We ran PBEsol on the (110) surface plane of ordered Hf$_{0.5}$Zr$_{0.5}$N (P4/mmm) and found that its work function is 2.33 eV. When amorphous ErLaO3 on GaN is calculated with dielectric-dependent PBE0 (remark: a learned potential made the glass; 4f levels left out), the calculated gate dielectric bandgap is 5.27 eV. When R-3m RbLaSe2(0001) on P-3m1 SrMg2As2(0001) is calculated with r²SCAN+rVV10, the separation work is 0.304 J m-2, the shortest interatomic distance across the interface is 3.01 Å and the interface dipole (ID) is -2.68 eV. We ran r²SCAN+rVV10 with HSE06 band edges on a TiN(100) contact on ScPtSb(100) (remark: this method failed a lab check: a barrier's change between two metals on one substrate) and found that its electron injection barrier is 0.807 eV and its hole injection barrier is -0.0304 eV. We ran r²SCAN+rVV10 with HSE06 band edges on a Ba$_2$OTe(001)/SrSiO$_3$(11-1) stack and found that its valence band discontinuity ΔE$_v$ (positive if higher in Ba$_2$OTe) is 3.36 eV and its conduction band discontinuity ΔE$_c$ (positive if higher in Ba$_2$OTe) is -0.682 eV. When FeNi$_3$S$_4$ (P-43m) is calculated with r2SCAN, the B$_0$ is 54 GPa. When an Al(110)/PdGa(110) junction is calculated with r²SCAN+rVV10, the separation work is 3.18 J m-2, the shortest interatomic distance across the interface is 2.43 Å and the ΔΦ (Al relative to PdGa) is -0.324 eV. We ran r²SCAN+rVV10 with HSE06 band edges on F-43m CdTe(110) on I-42d CuAlS2(110) and found that its valence band discontinuity ΔE$_v$ (positive if higher in CdTe) is 0.584 eV and its conduction band discontinuity ΔE$_c$ (positive if higher in CdTe) is -1.26 eV. When a ZrN(100)/fcc Co(100) junction is calculated with r²SCAN+rVV10, the separation work is 2.49 J m-2, the shortest interatomic distance across the interface is 2.17 Å and the ΔΦ (ZrN relative to Co) is -2.37 eV. We ran r²SCAN+rVV10 with HSE06 band edges on P21/c ZrO2(11-1) on P2/c LuTaO4(11-1), fit 2 and found that its valence band discontinuity ΔE$_v$ (positive if higher in ZrO$_2$) is -0.221 eV and its conduction band discontinuity ΔE$_c$ (positive if higher in ZrO$_2$) is -0.727 eV. We ran r²SCAN+rVV10 on a TiAl(101) coating on Ti$_2$N(101) and found that its ideal work of separation (W$_{sep}$) is 3.14 J m-2, its effective work of adhesion min(W$_{sep}$, 2γ_metal) is 3.14 J m-2, its Young's contact angle is 57.8 deg and its vertical distance across the interface is 1.99 Å. We ran r²SCAN+rVV10 with HSE06 band edges on P-3m1 BaMg2P2(0001) on P63/mmc MoS2(0001), fit 2 and found that its valence band discontinuity ΔE$_v$ (positive if higher in BaMg$_2$P$_2$) is 0.874 eV and its conduction band discontinuity ΔE$_c$ (positive if higher in BaMg$_2$P$_2$) is 1.18 eV. We ran r²SCAN+rVV10 on a cubic GeTe(100)/Cu$_2$CdSiTe$_4$(001) junction and found that its separation work is 0.502 J m-2, its shortest interatomic distance across the interface is 2.54 Å and its interface dipole (ID) is -0.0623 eV. We ran r²SCAN+rVV10 on Fm-3m LaSe(100) on Cmce LaOS(201) (remark: this method failed a lab check: work of separation) and found that its separation work is 2.49 J m-2. We ran r²SCAN+rVV10 on Im-3m Na(110) on Pm-3m LuPd(110) and found that its separation work is 1.02 J m-2, its shortest interatomic distance across the interface is 2.89 Å and its ΔΦ (Na relative to LuPd) is -0.539 eV. When a BaAl$_2$O$_4$(10-10)/Si(111) stack, coincidence cell 2 is calculated with r²SCAN+rVV10 with HSE06 band edges, the valence band discontinuity ΔE$_v$ (positive if higher in BaAl$_2$O$_4$) is -2.42 eV and the conduction band discontinuity ΔE$_c$ (positive if higher in BaAl$_2$O$_4$) is 2.10 eV. We ran r²SCAN+rVV10 on an AuSn(10-10)/ZrSi$_2$(021) junction and found that its separation work is 1.60 J m-2, its shortest interatomic distance across the interface is 2.40 Å and its ΔΦ (AuSn relative to ZrSi$_2$) is -0.554 eV. When a BiFeO$_3$(11-20)/AlAs(110) junction is calculated with r²SCAN+rVV10, the separation work is 2.05 J m-2, the shortest interatomic distance across the interface is 1.76 Å and the interface dipole (ID) is -0.188 eV. We ran r²SCAN+rVV10 on a BaF$_2$(111)/SrV$_2$O$_6$(100) junction and found that its separation work is 0.150 J m-2, its shortest interatomic distance across the interface is 2.68 Å and its interface dipole (ID) is 0.0996 eV. We ran r²SCAN+rVV10 on a Li$_3$N(11-20)/K$_2$S$_3$(110) junction, coincidence cell 2 and found that its separation work is 0.613 J m-2, its shortest interatomic distance across the interface is 2.53 Å and its interface dipole (ID) is 1.16 eV. We ran r²SCAN+rVV10 with HSE06 band edges on P63/mmc Co(0001) on P-3m1 Li2CeN2(0001) (remark: this method failed a lab check: a barrier's change between two metals on one substrate) and found that its electron injection barrier is 2.23 eV and its hole injection barrier is 0.447 eV. We ran r²SCAN+rVV10 with HSE06 band edges on a CsN$_3$(110)/rhombohedral Al$_2$O$_3$(0001) stack and found that its valence band discontinuity ΔE$_v$ (positive if higher in CsN$_3$) is 1.10 eV and its conduction band discontinuity ΔE$_c$ (positive if higher in CsN$_3$) is -1.70 eV. We ran r²SCAN+rVV10 with HSE06 band edges on P63/mmc Ti3Al(0001) on P-3m1 BaMg2P2(0001) (remark: this method failed a lab check: a barrier's change between two metals on one substrate) and found that its electron injection barrier is 0.104 eV and its hole injection barrier is 1.65 eV. We ran r²SCAN+rVV10 with HSE06 band edges on a ScAs(100) contact on CaZrO$_3$(001) (remark: this method failed a lab check: a barrier's change between two metals on one substrate) and found that its electron injection barrier is 1.64 eV and its hole injection barrier is 3.99 eV.